Calculated properties

| formula | symmetry | functional | remark | formation energy from the elements [eV per atom] |
|---|---|---|---|---|
| Ba2AuS2Br | R-3m, rhombohedral | vdW-DF | doubtful: it includes the strain energy of another functional's geometry | -1.86 |
| cesium lithium scandium chloride Cs2LiScCl6 | Fm-3m, cubic | hybrid DFT (HSE06) | doubtful: it includes the strain energy of another functional's geometry | -2.21 |
| iridium germanide Ir8Ge | I4/mmm, tetragonal | DFT (r2SCAN) | - | 0.10 |
| scandium silver vanadium oxide ScAgV2O7 | C2, monoclinic | DFT-PBEsol | - | -2.41 |
| Ba5Cd | C2/m | hybrid DFT (HSE06) | - | -0.08 |
| 2H-LiTaS2 | P63/mmc | SevenNet-0 (machine-learned potential) | - | -1.27 |
| gold tantalum telluride Au3TaTe4 | P-42m, tetragonal | MACE-MPA-0 (machine-learned potential) | doubtful: it relaxed to a cell whose proportions differ from the given one's by over 8% | -0.12 |
| strontium gold cadmium germanide SrAuCdGe2 | I-4m2, tetragonal | DFT-PBEsol | - | -0.45 |
| alpha-TiPt | - | RPA@r2SCAN | - | -0.96 |
| HfTa4CN4 | R3m, rhombohedral | DFT-PBEsol | - | -1.19 |
| tantalum tungsten molybdenum selenide TaWMo2Se8 | Imm2, orthorhombic | r2SCAN+D3(BJ) | - | -0.75 |
| IrCo8 intermetallic | I4/mmm, tetragonal | DFT-PBEsol | - | 0.04 |
| cobalt aluminum selenide Co3Al2Se6 | R3, rhombohedral | MACE-MPA-0 (machine-learned potential) | - | -0.36 |
| LaFe2Ga intermetallic | P63/mmc, hexagonal | DFT (LDA) | doubtful: it includes the strain energy of another functional's geometry | -0.11 |
| CrRu2Rh6 intermetallic | C2/m, monoclinic | DFT (LDA) | doubtful: it includes the strain energy of another functional's geometry | -0.01 |
| In3S4 | C2/m | rVV10 | - | -0.59 |
| Ca3Mn2CoRu3As6 | F222 | DFT-PBEsol | - | -0.59 |
| WSn3S2Se6 | P3m1, trigonal | hybrid DFT (HSE06) | doubtful: it includes the strain energy of another functional's geometry | -0.14 |
| zinc copper oxide ZnCu3O4 | Pm-3n, cubic | SevenNet-l3i5 (machine-learned potential) | - | -0.66 |
| scandium zirconium phosphide ScZrP2 | R-3m, rhombohedral | RPA@r2SCAN | doubtful: it includes the strain energy of another functional's geometry | -1.55 |
| NiAg8 intermetallic | I4/mmm, tetragonal | WC | doubtful: it includes the strain energy of another functional's geometry | 0.08 |
| Ti5Ga2 | C2/m | DFT (r2SCAN) | - | -0.35 |
| Au5In | P4/mmm | DFT (r2SCAN) | - | -0.07 |
| samarium chromium silicide SmCr2Si2 | I4/mmm, tetragonal | DFT-PBEsol | - | -0.34 |
| nickel copper sulfide NiCu4S5 | I-4, tetragonal | DFT (r2SCAN) | - | -0.32 |
| Hf2ZnAl intermetallic | P4/mmm, tetragonal | DFT (r2SCAN) | - | -0.29 |
| C6Al2Cl10N2S4 | P-1, triclinic | rVV10 | - | -0.65 |
| LiHfPtGa | F-43m | DFT (r2SCAN) | - | -0.92 |
| molybdenum cobalt boride MoCo3B2 | P6/mmm, hexagonal | hybrid DFT (HSE06) | - | 0.17 |
| InAl4NSb4 | R3m, rhombohedral | PET-OMat-S (machine-learned potential) | - | 0.02 |
| LiCu3 intermetallic | Pm-3m, cubic | SevenNet-l3i5 (machine-learned potential) | - | -0.04 |
| indium aluminum chloride InAlCl6 | C2, monoclinic | DFT (LDA) | - | -1.55 |